DFT results

When the reaction C4H11O2Si* + H* → C4H10 + H2O2Si* at a full inhibitor layer of butyltrihydroxysilane (bound by Si(nBu)(OH)3 + H* → SiC4H11O2* + H2O; 2.8 per nm²) on amorphous SiO2 with 4.1 OH per nm² (1.45 nm² cell) is calculated with transition-state theory on HSE06-D3(BJ)//r2SCAN+rVV10 (remark: r2SCAN+rVV10 missed its lab check on layers' densities and losses; a higher saddle may lie on the way; one patch of a glass that a learned potential made; the slab has a lower form; with estimated vibrations), the log10 of the net rate per site in s⁻¹ at 150 °C, for this reaction in the absence of competing ones is -17.3, the log10 of the net rate per site in s⁻¹ at 250 °C, for this reaction in the absence of competing ones is -11.5, the log10 of the net rate per site in s⁻¹ at 350 °C, for this reaction in the absence of competing ones is -7.6 and the log10 of the net rate per site in s⁻¹ at 450 °C, for this reaction in the absence of competing ones is -4.8. When the gas-phase reaction HfCpCl3 + HOSiH2OSiH2OH → Hf(OSiH2OSiH2OH)CpCl2 + HCl (path: proton relay through the neighboring OH; second reactant: a molecular model of a pair of neighbouring silanols; surface modeled: silica) is calculated with transition-state theory with Eckart tunneling on ωB97M-V//ωB97X-D3(BJ) (remark: not checked against measurements; the direct proton transfer may be lower), the log10(k∞/k_coll) at 100 °C is -8.3, the log10(k∞/k_coll) at 200 °C is -8.3, the log10(k∞/k_coll) at 300 °C is -8.3 and the log10(k∞/k_coll) at 400 °C is -8.2. We ran B2GP-PLYP-D3(BJ)//ωB97X-D3(BJ) on Cl atom elimination from OsO2Cl2 upon gas-phase electron capture to leave the OsO2Cl⁻ anion (remark: not checked against measurements) and found that its thermochemical reaction threshold ΔE(0 K) is -0.09 eV. We ran RPBE + defect scattering theory on a copper substitutional on vanadium (Cu_V) in VSi2 (space group P6222) (remark: not checked against measurements; only the initial slope, as a whole at.% may add far less) and found that its direction-averaged residual resistivity per atomic percent in the dilute limit is 70.2 μΩ cm per at.%. We ran PBE0-D3(BJ)//ωB97X-D3(BJ) on gaseous Co(CO)(NO)(OH2) (name: aqua(carbonyl)(nitrosyl)cobalt) (remark: not checked against measurements) and found that its vertical ionisation energy (VIE) is 6.99 eV, its adiabatic ionization energy (AIE) is 6.74 eV, its vertical electron affinity EA_v is 0.42 eV and its adiabatic electron affinity (optimised anion fragmented but still loosely held together) is 1.16 eV. When the hydrogen interstitial (H_i) in the vicinity of the interface between HfO2/SiO2 and Si0.75Ge0.25(001) coherently strained to silicon (0.6 Å into the amorphous SiO2 from interface 4, the lower (001) face of Si0.75Ge0.25 against SiO2, bonded to 2 Si at charge +1, bonded to 1 Si at charge -1) is calculated with HSE (remark: one site in one model; a lower state of another sort isn't counted; its depth differs with its charge; this method missed its lab check; includes rebonding), the ET,vert(0→+1) − EV(Si0.75Ge0.25) is 0.01 eV, the E(q = +1, geometry of q = 0) − E(q = +1, relaxed geometry) is 0.07 eV and the configuration coordinate displacement ΔQ for the +1/0 transition is 7.4 amu^½ Å. We ran ωB97M-V//ωB97X-D3(BJ) on the reaction SnH⁺(g) → Sn⁺(g) + H(g) (remark: not checked against measurements) and found that its dissociation energy at 0 K is 2.32 eV. We ran rev-vdW-DF2 on the loss of one H atom from adsorbed HCOO to the Ir(211) surface, leaving CO2* and H* (remark: not checked against measurements) and found that its surface reaction energy ΔE, each adsorbate in its own cell is 0.17 eV.